Compound, Symmetry, Method, Volume [Å³ per atom]
Al2SiSe, I-42d, r2SCAN meta-GGA, 23.4